Calculated properties

## α-cristobalite SiO2(101) with 4.9 single silanols per nm², band of the O-H stretch of weakly hydrogen-bonded OH bonded to Hf and Si (one mode per cell) at the reacting site after the step O-HfCl3* + H2Se → O-HfCl2(SeH)* + HCl (earlier: HfCl4 binds at O-H and loses Cl as HCl), 1.6 nm² cell
r2SCAN+rVV10 results
remark: such values missed their lab check in r2SCAN+rVV10; the product may have lower forms; rough for a hydrogen-bonded group
anharmonicity-corrected wavenumber (Morse model): 3358 cm^-1

## amorphous Si$_3$N$_4$ with 4.3 NH$_2$/nm² and 4.3 NH/nm², band of the symmetric N-H stretch of hydrogen-bonded NH2 bonded to Si (mixed with the antisymmetric N-H stretch of weakly hydrogen-bonded NH2 bonded to Si; one mode per cell) at the reacting site before the step N-H* + HfCl4 → N-HfCl3* + HCl, 1.2 nm² cell
r2SCAN+rVV10 results
remark: such values missed their lab check in r2SCAN+rVV10; one small patch, and a learned potential made the glass; rough for a hydrogen-bonded group
anharmonicity-corrected wavenumber (Morse model): 3357 cm^-1

## a-InGaZnO$_4$ with 6.9 surface OH sites per nm², band of the O-H stretch of hydrogen-bonded OH bonded to Ga and In (the lower in wavenumber of 2 such; one mode per cell) at the reacting site after the step O-H* + MoO2Cl2 → O-MoO2Cl* + HCl, 1.2 nm² cell
r2SCAN+rVV10 results
remark: such values missed their lab check in r2SCAN+rVV10; one small patch, and a learned potential made the glass; the product may have lower forms; rough for a hydrogen-bonded group
anharmonicity-corrected wavenumber (Morse model): 2999 cm^-1